Computed values

We ran r2SCAN+rVV10 on KAgCuF4 in I-4m2, No. 119 and found that its formation energy is -1.9 eV/atom.

When ilmenite-type CoVO3 in R-3, No. 148 is calculated with r2SCAN+rVV10, the magnetic moment per atom is 0.0 μB per atom.

When Sc2NbC2 in P-3m1 is calculated with r2SCAN, the atomic volume is 15 Å³/atom.

We ran r2SCAN+U on LiVTc2O6 in R3, No. 146 and found that its atomic volume is 10 Å³/atom.